Formula	Case	Functional	¹⁷O isotropic hyperfine coupling constant [MHz]	Anisotropic ¹⁷O hyperfine coupling constant b (A∥ = a + 2b) [MHz]	¹⁷O NQCC [MHz]	η$_{EFG}$	Site spin magnetisation (Voronoi-cell integration) [electrons]	s-projected spin magnetization within the atom's PAW sphere [electrons]
corundum (Al$_2$O$_3$)	F$_\text{O}$-N$_\text{O}$ complex, charge +1, spin 1/2, about C1 symmetry, nucleus: O with 4 Al at 1.85 to 2.02 Å, 2.64 Å from the atom with the most spin	DFT-HSE06	-14.0	-6.73	2.49	0.56	0.038	0.002